Simulation summary

When the (1-10) HgSiSF6 surface [P-1, triclinic] is calculated with r²SCAN (remark: may be polar), the surface energy σ is 0.2 J/m2.